Calculated properties

crystal & symmetry & system & functional & strain along the (001) plane normal [%] \\
\hline
NbTeF$_{2}$ & #123 & +1.2% biaxial strain in the (001) plane & PBEsol & -0.184 \\
cobaltous fluoride & #136 & -2.4% biaxial strain in the (001) plane & r2SCAN & 2.240 \\
NiCuAl$_{2}$ & #123 & +4.5% biaxial strain in the (001) plane & PBE & -5.252 \\
δ′-Ti2N & I41/amd & +3% biaxial strain in the (001) plane & PBE & -1.874 \\